{"formula": "Nb at an Ru site in a-Ru₅₀Ti₅₀", "case": "mean of the per-site values", "xc": "PBEsol on r²SCAN geometries", "remark": "the same calculation in r2SCAN missed its lab check; a learned potential made the glass; only 2 sites gave a value; sites were chosen for an easy hop of the host's atom", "vacancy-hop activation energy relative to Ru self-diffusion (migration barrier difference minus binding energy) [eV]": 0.01}
{"formula": "Ti at an Ru site in a-Ru₅₀Zr₅₀", "case": "mean of the per-site values", "xc": "RPBE on r²SCAN geometries", "remark": "the same calculation in r2SCAN missed its lab check; a learned potential made the glass; some hops differ from the host atom's; sites were chosen for an easy hop of the host's atom", "vacancy-hop activation energy relative to Ru self-diffusion (migration barrier difference minus binding energy) [eV]": 0.78}